DFT results

Fm-3m Ag(100) on top of Fm-3m BaSe(100) / r2SCAN+rVV10 / shortest distance across: 3.03 Å / interface dipole: 1.57 eV